Simulation summary

According to hybrid DFT (HSE06), ZnCd₃Se₄ [Amm2] has an optical transition energy (median) of 6.133 eV and a ΔH_mix relative to ZnSe (P42/mnm) and CdSe (P42/mnm) of 12.64 meV per atom. According to r2SCAN+rVV10, a Cu substitutional on Ni (next to 3 Fe and 9 Ni) in FeCo₃Ni₈ [P-31m] (1 in 24) has an energy of substitution of 0.3 eV. According to DFT-PBEsol, Fe substituting for Zn in ilmenite-type ZnGeO3 [R-3] (1 in 8) has a total magnetic moment per cell of 4.074 Bohr magnetons and a largest atomic spin magnetic moment of 3.443 Bohr magnetons. At the DFT (r2SCAN) level, a neutral O vacancy (4-fold site) in BaMnS₂O₈ [P321] (36-atom cell) shows a total magnetic moment per cell of 15 Bohr magnetons and a largest atomic spin magnetic moment of 4.411 Bohr magnetons. According to PET-OMAD-S (machine-learned potential), a neutral Au vacancy (site 4 of 5) in Au12Cu3Zn [P4/mmm] (32-atom cell, from the pure elements) has an E_f of 0.8 eV. According to HSE06+D3(BJ), AsSe₂ [C2/m] has a theoretical largest Eg near the Fermi energy of 1.113 eV and a theoretical E_LUMO − E_HOMO of 1.113 eV. At the hybrid DFT (HSE06) level, a Nb substitutional on Cu in Ba₂CuO₃ [Immm] (1 in 5) shows a density of states within about 0.4 eV of the Fermi energy of 0.123 states/eV per atom. According to DFT (LDA), ScAu₃ (100) [Pmmn] (9.6 Å film) (remark: doubtful: it includes the strain energy of another functional's geometry) has a specific surface energy of 1.4 J m-2. According to DFT (r2SCAN), Sn₈C₄AsPSe₂ [Imm2] has a theoretical bandgap energy of 0.0 eV. At the PET-MAD-S 1.6 (machine-learned potential) level, RhAu3Cu4 [C2/m] shows a bulk elastic modulus of 148 GPa. At the DFT-PBEsol level, KRbU₂O₆ [Fm-3m] (remark: doubtful: the gap is so narrow that the bands may be inverted) shows an electron effective mass of 2.47 m_0. At the MS-PBEl level, NbRh₂Al₃ (110) [P4/mmm] (6.2 Å film) shows a density of states within about 0.2 eV of the Fermi energy of 0.700 states/eV per atom. At the hybrid DFT (HSE06) level, a Mg substitutional on vanadium (site 1 of 2) in MnV₂ZrO₆ [R3] (1 in 8) shows a theoretical E_LUMO − E_HOMO of 0.000 eV, a total magnetic moment per cell of 7 Bohr magnetons and a largest atomic spin magnetic moment of 4.546 Bohr magnetons. According to hybrid DFT (HSE06), Y₂ZnSn [P2₁/m] has a theoretical bandgap energy of 0.0 eV. According to SCAN+rVV10, a S substitutional on Se in NiSeO₄ [Cmcm] (1 in 6) has a total magnetic moment per cell of 12 Bohr magnetons and a largest atomic spin magnetic moment of 1.719 Bohr magnetons. At the hybrid DFT (HSE06) level, Hg₂Zn₃Se₃STe [Pm] shows a theoretical bandgap energy of 0.7 eV. According to DFT (r2SCAN), Y₅IrZn₄ (110) [P4/mmm] (4.9 Å film) has a theoretical bandgap energy of 0.0 eV. At the r2SCAN+rVV10 level, a neutral Sc-on-Bi antisite in Rb2Sc2Bi2Se [I4/mmm] (35-atom cell) (remark: doubtful: the average over energy may be far from the value at the Fermi level itself, and can even change the other way) shows a density of states within about 0.4 eV of the Fermi energy of 0.318 states/eV per atom. At the DFT-PBEsol level, a Se substitutional on S in Y₄SnN₂S [P-6m2] (1 in 4) shows a density of states within about 0.4 eV of the Fermi energy of 0.322 states/eV per atom. At the BEEF-vdW level, Mg₃PtAu₂ (101) [P4/mmm] (9.1 Å film) shows an electron work function of 4.0 eV. At the AM05 level, a neutral In vacancy (site 2 of 2) in AgCuIn₄ [Fmmm] (24-atom cell, from the pure elements) (remark: doubtful: it includes the strain energy of another functional's geometry) shows an E_f of 1.1 eV. At the SOGGA level, Sr₃PtGa₃Ge₂ [P31m] shows a density of states within about 0.4 eV of the Fermi energy of 0.418 states/eV per atom. At the SevenNet-0 (machine-learned potential) level, RbMgCrF₆ [P312] (remark: without LO-TO splitting) shows a maximum zone-center phonon frequency (no LO-TO splitting) of 497 1/cm. According to DFT-PBEsol, HgPbO₃ (11-20) [R-3] (11.6 Å film) has an electron affinity χ of 6.5 eV.